{"formula": "In3Te", "sg": "Pm-3m, cubic", "xc": "r2SCAN+rVV10", "width of the photon-energy range with indefinite permittivity [eV]": 0.00, "chroma": 3, "perceptual lightness L*": 83, "CIELAB red–green component": 3, "CIELAB yellow-blue coordinate b*": 0.00, "lowest plasma energy ħω_p over all polarisations [eV]": 5.48}
{"formula": "cubic Rb2GeF6", "sg": "Fm-3m", "xc": "r2SCAN, of the electrons alone, at long wavelengths", "index of refraction": 1.400, "refractive index anisotropy (Δn)": 0.000, "observed": "Rb2GeF6 (phase not stated): refractive index 1.3898 (at 589 nm, least principal value)"}
{"formula": "In4Te7Cl2", "sg": "P2/m, monoclinic", "xc": "r2SCAN+rVV10", "density [g/cm³]": 5.34, "energy of cohesion [eV per atom]": 2.93}
{"formula": "spinel ZnRh2O4", "xc": "DFT-HSE06", "computed band gap E_g [eV]": 2.90, "observed": "band gap 2.2 eV (spinel, approximate)"}
{"formula": "LiB2CN", "sg": "Pmma, orthorhombic", "xc": "r2SCAN+rVV10", "decomposition energy (negative if stable) [meV per atom]": 58}
{"formula": "Cs2S2", "sg": "Pbam, orthorhombic", "xc": "r2SCAN+rVV10", "total magnetic moment per atom [μ_B/atom]": 0.00}
{"formula": "CaCuSb2", "sg": "P4/nmm, tetragonal", "xc": "r2SCAN+rVV10, from the optical spectrum", "plasma frequency of the conduction electrons [eV]": 4.95}
{"formula": "BiBrF2", "sg": "P21/m, monoclinic", "xc": "r2SCAN+rVV10", "cell volume per atom [Å3/atom]": 21.2}